Calculated properties

orthorhombic GaAu2Ca6 (Fmmm, no. 69) was studied in r2SCAN, where its total DOS at the Fermi energy calculated with SOC equals 0.52 per eV per atom. Ga7Sn6 (R-3m) was studied in r2SCAN, where its imaginary part of the interband dielectric function at 3 eV equals 7.9 and its imaginary part of the interband dielectric function at 5 eV equals 1.7. Within r2SCAN, Ni6Cu5Sb (P2/m) is found to have a bandwidth of hyperbolic dispersion of 0.00 eV and an interband ε_2 averaged over 800–2500 nm of 39. Ca2PtInO6 (P21/c) was studied in r2SCAN, where its Ca 3d partial density of states at the Fermi level per eV per Ca atom equals 0.049, its Pt 5d partial density of states at the Fermi level per eV per Pt atom equals 1.48, its In 5s partial density of states at the Fermi level per eV per In atom equals 0.012, its In 5p partial density of states at the Fermi level per eV per In atom equals 0.021 and its O 2p partial density of states at the Fermi level per eV per O atom equals 0.43. BaS2O7 (P-1) was studied in r2SCAN shifted to the HSE06 gap, where its static refractive index n(0) equals 1.50, its electronic contribution to the dielectric constant equals 2.24, its index of refraction n for 589 nm light equals 1.51, its long-wavelength Δn equals 0.014, its 589 nm birefringence equals 0.014 and its Abbe number (ν_d) equals 73. Within r2SCAN+U+rVV10, tetragonal Cr2K3Cl7 (I4/mmm, no. 139) is found to have a Cr magnetic moment of 3.53 Bohr magnetons. rhombohedral BiY3Pb4O14 (R-3m, no. 166) was studied in r2SCAN, where its electron eff. mass (ab plane) equals 0.67 mₑ and its electron mass parallel to the c-axis equals 0.48 mₑ. PdPt3Se8 (R-3m) was studied in r2SCAN+rVV10, where its minimum Pd–Se interatomic distance equals 2.51 Å and its minimum Pt–Se interatomic distance equals 2.51 Å. Mg4NiPt15 (P4/mmm) was studied in r2SCAN, where its total magnetic moment per atom equals 0.00 Bohr magnetons per atom. Within r2SCAN shifted to the HSE06 gap, monoclinic Tb2PrK3O6 (C2/m, no. 12) (remark: 4f levels left out) is found to have an optical absorption edge at 1 μm⁻¹ (direct transitions only) of 5.39 eV, a calculated excess of the optical onset over the energy gap of 0.11 eV, an optical absorption edge at 10 μm⁻¹ (direct transitions only) of 5.59 eV, a direct-transition absorption coefficient α(589 nm) of 0.00 per μm and a maximum theoretical PV efficiency for a 0.5-micrometer-thick absorber (direct absorption only) of 0.0 %. orthorhombic RhCo2W (Amm2, no. 38) was studied in r2SCAN, where its main component V_zz of the EFG tensor at Rh equals 3.43 ×10²¹ V/m² and its asymmetry parameter of the electric field gradient at Rh equals 0.97. Within r2SCAN+rVV10, rhombohedral WCs6Cl12 (R-3, no. 148) is found to have an avg. Bader vol. (Cs) of 38.4 Å3, an avg. Bader vol. (W) of 11.0 Å3 and an avg. Bader vol. (Cl) of 33.9 Å3.